Relaxed structures from a DFT study of the aqueous cleavage of the Hf-N bond of HfF3-NH2 (a cluster model of the oxidised surface of a nitride of Hf) by HF; 3 further explicit waters

They can include metastable forms and fragments. Learned potentials proposed many of the starting structures.

The reactants' complex (4 F, 9 H, 1 Hf, 1 N and 3 O atoms, singlet), relaxed in B3LYP-D4 in a continuum of water:
18
pbc="F F F"
F -2.751 1.021 0.239
Hf -0.779 1.078 0.481
F -0.315 2.447 -0.871
F -0.853 2.316 2.018
N -1.181 -0.635 2.065
F 2.829 0.379 -0.988
O 1.267 -1.224 -2.425
O 1.235 0.511 0.735
O -0.836 -0.532 -1.054
H -1.264 -1.558 1.627
H -2.055 -0.478 2.577
H -0.442 -0.715 2.77
H 2.089 0.454 -0.164
H -0.04 -0.817 -1.615
H 1.212 -0.945 -3.352
H 1.583 0.065 1.521
H -1.643 -0.73 -1.554
H 1.945 -0.636 -2.011

The products' complex (4 F, 9 H, 1 Hf, 1 N and 3 O atoms, singlet), relaxed in B3LYP-D4 in a continuum of water:
18
pbc="F F F"
F 1.981 -1.101 2.196
Hf 0.883 0.459 1.569
F -0.113 0.497 3.31
F 1.693 0.251 -0.303
N 0.172 -0.481 -2.448
F -0.617 1.552 0.715
O -2.128 -0.015 -0.854
O -0.561 -1.274 0.966
O 2.146 1.949 2.017
H 0.302 -1.464 -2.71
H 0.852 -0.219 -1.699
H -1.816 0.771 -0.354
H -3.093 0.053 -0.912
H 0.312 0.11 -3.274
H -1.245 -1.046 0.289
H -0.182 -2.129 0.708
H 2.202 2.43 2.854
H -0.788 -0.343 -2.068

An intermediate (4 F, 9 H, 1 Hf, 1 N and 3 O atoms, singlet), relaxed in B3LYP-D4 in a continuum of water:
18
pbc="F F F"
F -0.271 -1.082 1.333
Hf 0.74 0.641 1.615
F -0.392 1.249 3.115
F 1.631 2.399 1.338
N -0.971 1.523 0.235
F 2.186 -0.162 2.708
O -1.812 -1.708 -0.811
O 0.372 -0.971 -2.251
O 1.713 0.081 -0.302
H -1.085 2.534 0.356
H -0.79 1.369 -0.762
H -1.884 1.102 0.43
H -2.045 -2.648 -0.833
H -1.349 -1.576 0.045
H -0.455 -1.314 -1.821
H 0.807 -1.748 -2.635
H 1.217 -0.354 -1.078
H 2.389 0.665 -0.682
